{"formula": "Hf0.5Zr0.5O2 in the polar orthorhombic Pca2_1 structure with Al replacing 6.25% and Ti replacing 3.12% of the cations, charge-balanced by vacancies on 1.56% of the O sites", "case": "relaxed lattice parameters and positions (zero stress), one Zr15Hf14Al2TiO63 SQS, no configurational averaging", "xc": "r2SCAN", "remark": "not checked against measurements", "lattice constant a [Å]": 5.268, "lattice constant b [Å]": 5.017, "lattice constant c [Å]": 5.063}
{"formula": "w-Zn0.67Mg0.33O:Sr with Sr at 16.7% of cation sites", "case": "relaxed lattice parameters and positions (zero stress), one Zn24Mg16Sr8O48 SQS, no configurational averaging", "xc": "r2SCAN", "remark": "not checked against measurements", "lattice constant a [Å]": 3.373, "lattice constant c [Å]": 5.262}